First-principles data

KLi2As in Pmmn by the Wannier-Mott model (on r2SCAN's masses and permittivity) => Wannier-Mott exciton radius 16.8 Å, Eb (Wannier-Mott) 0.080 eV
Na2CuSb in Cmcm, temperature: 600, doping: 19 by r2SCAN's bands with HSE06's correction to the gap (without spin-orbit coupling) => calculated band gap of the band structure used (negative for band overlap) 0.98 eV